Calculated properties

Crystal  Symmetry  System  Functional  Remark  Equilibrium activation energy of diffusion by W vacancies, from its most stable site (W-rich) [eV]  Equilibrium activation energy of diffusion by W vacancies, from its most stable site (C-rich) [eV]
tungsten carbide  #187  Os impurity, chemical potentials bounded by the elemental phases or spontaneous vacancy formation, competing compounds not considered  optB86b-vdW on r²SCAN geometries  the same calculation in r2SCAN missed its lab check  10.41  9.92